formula  space group  system  theory  theoretical band gap [eV]
WMoRhAl₉  P312, no. 149  -  r2SCAN+SOC  0.00
RbNa₂H₃  Immm, no. 71  +0.75% axial strain in the [001] direction  mBEEF  3.89